Formula & Space group & Theory & States at Fermi level with spin-orbit coupling [per eV per atom] \\
\hline
PbNa$_{3}$K$_{2}$ & R$\bar{3}$m & r2SCAN & 0.48 \\